A defect pair of a H interstitial defect and a vacant Ga site in wurtzite gallium mononitride (P6₃mc) (charge 0, spin 1, about Cs symmetry, nucleus: Ga with 4 N at 1.93 to 1.94 Å, 1.94 Å from the atom with the most spin, mean of 2 alike) was studied in DD-PBE0 on HSE06 geometries (remark: the isotropic part lacks core polarization), where its isotropic ⁶⁹Ga hyperfine coupling a equals -45.9 MHz and its axial ⁶⁹Ga hyperfine coupling b (A∥ = a + 2b) equals 1.84 MHz. Within DD-PBE0 on HSE06 geometries, a Co dopant on a Ga site in β-gallium sesquioxide (C2/m) (charge +1, spin 1/2, on the Ga site with 6 O at a mean 2.00 Å, about Cs symmetry, nucleus: Ga with 6 O at 1.92 to 2.13 Å, 3.09 Å from the atom with the most spin, mean of 2 alike) (remark: the isotropic part lacks core polarization) is found to have an isotropic ⁶⁹Ga hyperfine coupling a of 10.1 MHz and an axial ⁶⁹Ga hyperfine coupling b (A∥ = a + 2b) of 1.06 MHz.